Simulation summary

- La$_4$CoIr$_3$Ge$_4$ (I-42m, #121): PBEsol excess enthalpy over a mechanical mixture of P4/nmm LaCoGe and P4/nmm LaIrGe 6.228 meV/atom, ν$_H$ 0.287, longitudinal sound velocity v$_l$ (polycrystalline) 3.574 km/s, speed of sound (shear waves, polycrystal) 1.952 km/s, Debye temperature from elastic wave velocities 235.1 K